Simulation summary

When gaseous CoH2 (name: cobalt dihydride) is calculated with ωB97M-V//ωB97X-D3(BJ), the Co 3d share of the extra electron's orbital in the relaxed anion is 66 %, the Co 4s share of the extra electron's orbital in the relaxed anion is 32 % and the root-mean-square radius of the extra electron's orbital in the relaxed anion is 1.4 Å.

We ran ωB97M-V//ωB97X-D3(BJ) on gaseous CoClBr2 (name: dibromochlorocobalt) and found that its Co 3d share of the extra electron's orbital in the relaxed anion is 86 %, its Br 4p share of the extra electron's orbital in the relaxed anion is 12 % and its root-mean-square radius of the extra electron's orbital in the relaxed anion is 1.2 Å.